r2SCAN+rVV10 gives the etch step (*N)2ZrF2 + HF(g) + H2O(g) → (*N)ZrF3 + *NH + H2O(g) (HF breaking the Zr-N back bond, with H2O as the proton's relay; once the site has reacted with 1 HF; Zr in place of the reacting Si atom; the site also has a dative bond to *NH; the site also has a dative bond to *NH2) on β-Si3N4(0001) with 6.0 × 10¹⁴ NH2/cm² and 6.0 × 10¹⁴ NH/cm² (periodic slab with a lateral area of 1.50 nm²) (remark: not checked against measurements; a proton is already shared or passed in the adsorbed state) a co-adsorption energy of both molecules before reaction (negative if bound) of -1.60 eV. RPBE//r2SCAN+rVV10 predicts that the reaction O-H* + SiCl4 + NMe3 → O-SiCl3* + NMe3·HCl (first ligand exchange) on α-cristobalite SiO2(101) slab with 4.9 single Si–OH groups per square nanometer of surface (periodic cell with a 1.63 nm² cross section) (remark: not checked against measurements) has a co-adsorption energy of both molecules before reaction (negative if bound) of -0.06 eV, a reaction energy (from the separated reactants to the separated products) of -0.56 eV, a reaction energy (from the separated reactants to the separated products, at the best site found) of -0.54 eV, a reaction energy (from the separated reactants to the adsorbed products, before desorption) of -1.02 eV and a desorption energy of the gaseous product of 0.47 eV. HSE06-D3(BJ)//r2SCAN+rVV10 gives the etch step *Ga + *OH + HF(g) + HF(g) → *Ga-F + HF(g) + H2O(g) (HF turning OH into H2O, with a second HF as the proton's relay) on β-Ga2O3(010) hydroxylated to 5.8 terminal OH and 5.8 bridging OH per nm² (periodic slab with a lateral area of 1.37 nm²) (remark: not checked against measurements) a co-adsorption energy of both molecules before reaction (negative if bound) of -1.44 eV, a reaction energy (from the separated reactants to the separated products) of 0.20 eV, a reaction energy (from the separated reactants to the separated products, at the best site found) of -0.38 eV and a reaction energy (from the separated reactants to the adsorbed products, before desorption) of -1.77 eV. r2SCAN+rVV10 gives the etch step (*Ge)(*GeH)GeF2 + HF(g) + HF(g) → (*Ge)GeF3 + *GeH2 + HF(g) (HF breaking the Ge-Ge chain bond, with a second HF as the proton's relay; once the site has reacted with 1 HF) on H-covered Ge(110) with one adatom bound to each topmost Ge (periodic slab with a lateral area of 1.36 nm²) (remark: not checked against measurements) a co-adsorption energy of both molecules before reaction (negative if bound) of -0.90 eV, a reaction energy (from the separated reactants to the separated products) of 0.23 eV, a reaction energy (from the separated reactants to the separated products, at the best site found) of 0.01 eV and a reaction energy (from the separated reactants to the adsorbed products, before desorption) of -0.21 eV. HSE06-D3(BJ)//r2SCAN+rVV10 gives the etch step (*Ge)2(*GeH)Si(OH) + HF(g) + H2O(g) → (*Ge)2SiF(OH) + *GeH2 + H2O(g) (HF breaking the Si-Ge dimer bond, with H2O as the proton's relay) on Si0.5Ge0.5(100), with OH on each dimer's Si and H on its Ge, on alternate sides of the row (at the Si that starts bonded to O at 1.66, Ge at 2.39, Ge at 2.39 and Ge at 2.46 Å, whose 2.46 Å bond breaks, 1.22 nm² cell) (remark: not checked against measurements; one random arrangement of the alloy) a co-adsorption energy of both molecules before reaction (negative if bound) of -1.21 eV, a reaction energy (from the separated reactants to the separated products) of -1.24 eV, a reaction energy (from the separated reactants to the separated products, at the best site found) of -1.31 eV, a reaction energy (from the separated reactants to the adsorbed products, before desorption) of -1.51 eV and a desorption energy of the gaseous product of 0.27 eV. rev-vdW-DF2//r2SCAN+rVV10 gives the etch step (*NH)2(*O)Si(OH) + H2O(g) + H2O(g) → (*NH)2Si(OH)2 + *OH + H2O(g) (H2O breaking the Si-O back bond, with a second H2O as the proton's relay) on amorphous Si2N2O with surface concentrations [NH2] = 1.7 nm⁻², [OH] = 3.4 nm⁻² and [NH] = 3.4 nm⁻² (cleavage of the 1.66 Å bond of the Si initially coordinated by O at 1.62 and 1.66 Å and N at 1.70 and 1.73 Å, cell area 1.18 nm²) (remark: not checked against measurements; one patch of a glass that a learned potential made; one site of one small amorphous model; the surface is metastable, as it has a lower form) a co-adsorption energy of both molecules before reaction (negative if bound) of -1.39 eV. r2SCAN+rVV10 predicts that the etch step (*Si)2(*SiI)SiI + H2O(g) + H2O(g) → (*Si)2(*SiI)Si(OH) + HI(g) + H2O(g) (H2O replacing I, with a second H2O as the proton's relay) on (2×1) Si(100) with one iodine atom chemisorbed on each atom of the surface dimers (periodic slab with a lateral area of 1.18 nm²) (remark: not checked against measurements; includes the strain of a crowded layer) has a co-adsorption energy of both molecules before reaction (negative if bound) of -0.63 eV and a reaction energy (from the separated reactants to the separated products) of -0.10 eV. RPBE//r2SCAN+rVV10 predicts that the etch step *Ga + *AsH + HF(g) + NH3(g) → *Ga-F + *AsH-H + NH3(g) (HF splitting its H-F bond over Ga and AsH, with NH3 as the proton's relay) on GaAs(100)-(2×2) surface whose top layer is As dimers, each with one H (lateral cell area of 1.28 nm²) (remark: not checked against measurements) has a co-adsorption energy of both molecules before reaction (negative if bound) of -0.32 eV, a reaction energy (from the separated reactants to the separated products) of -0.09 eV, a reaction energy (from the separated reactants to the adsorbed products, before desorption) of 0.01 eV and a desorption energy of the gaseous product of -0.09 eV.